Simulation summary

InAlAs2 (space group P1) by r²SCAN → lattice constant a 4.148 Å, lattice constant b 6.821 Å, lattice constant c 11.00 Å